First-principles data

compound; method; energy from the start [eV]
Si: the Si(001) surface with 1 Cl, 1 F and 2 H added, structure 73244b; PBEsol; -2.57